cubic Fr2 I6 Mo1 (Fm-3m, No. 225)
functional: r²SCAN+U+rVV10
electrons per atom (filled shells, Mo 4d): 4.8
band centre from the Fermi level (filled shells, Mo 4d): -2.31 eV
electrons per atom (filled shells, I 5p): 5.4
band centre from the Fermi level (filled shells, I 5p): -1.27 eV

orthorhombic Ir1 Ru5 V2 (Amm2, No. 38)
functional: r2SCAN meta-GGA
volume: 13.5 Å³/atom

tetragonal Ca2 Ge4 Pd3 Rh1 (P-4m2, No. 115)
functional: r2SCAN meta-GGA
resistivity times mean free path along worst axis: 72.7 ×10⁻¹⁶ Ω m²

rhombohedral Mg1 Pd4 Sc1 Sn2 (R-3m, No. 166)
functional: r2SCAN meta-GGA
unscreened plasma energy of free electrons: 5.46 eV
least unscreened plasma energy over polarisations: 5.30 eV
lowest plasmon: 13.16 eV
sunlight absorbed by an opaque piece: 43 %
daylight through a 10 nm film: 34 %
width of hyperbolic range: 0.00 eV

cubic Cr4 Hf1 Ta1 (F-43m, No. 216)
functional: r2SCAN meta-GGA
unscreened plasma energy of free electrons: 4.48 eV
lowest plasmon: 10.20 eV
sunlight absorbed by an opaque piece: 38 %
daylight through a 10 nm film: 9 %
mean interband ε2 from 800 to 2500 nm: 28

orthorhombic Cu2 Pd1 Se4 (Imma, No. 74)
functional: r2SCAN meta-GGA
energy of formation: -0.21 eV/atom

YCoP (P63/mmc)
functional: r2SCAN meta-GGA
wavelength (dip in reflectance): 400 nm
reflectance (dip in reflectance): 21 %

orthorhombic Hf1 Si1 Zr1 (Fmmm, No. 69)
functional: r2SCAN meta-GGA
calculated band gap with spin-orbit coupling: 0.00 eV

triclinic Ba1 Ca1 La1 O6 Sb1 (P-1, No. 2)
functional: r2SCAN meta-GGA
elastic constant (C24): -5.4 GPa
elastic constant (C25): -0.3 GPa
elastic constant (C26): 6.3 GPa
elastic constant (C34): -16.1 GPa
elastic constant (C35): -4.4 GPa
elastic constant (C36): 11.5 GPa

orthorhombic In1 Se3 Y1 Zn1 (Pnma, No. 62)
functional: r²SCAN+rVV10
volume: 26.2 Å³/atom

tetragonal Cu4 Mg2 Sr1 (I4/mcm, No. 140)
functional: r2SCAN meta-GGA
reflectance (450 nm): 58 %
reflectance (550 nm): 61 %
reflectance (633 nm): 71 %
reflectance (650 nm): 73 %

tetragonal In1 Sr2 Zn1 (P4/mmm, No. 123)
functional: r2SCAN meta-GGA
nearest neighbours (Sr–In): 3.45 Å
nearest neighbours (Sr–Zn): 3.45 Å